Computed values

- Cu1 Ge1 Pd6 Sr2 (C2/m, #12): DFT (r2SCAN) Im ε_inter at ħω = 0.5 eV 33, Im ε_inter at ħω = 0.75 eV 19, Im ε_inter at ħω = 1 eV 18, Im ε_inter at ħω = 1.25 eV 19, Im ε_inter at ħω = 1.5 eV 20, Im ε_inter at ħω = 2 eV 20